Calculated properties

| Crystal | Space group | Functional | Remark | Energy of mixing from PdAg and PdAu in the R-3m structure [meV/atom] |
|---|---|---|---|---|
| Pd4AgAu3 | R-3m | r2SCAN+rVV10 | doubtful: it includes the strain energy of another functional's geometry | -14.18 |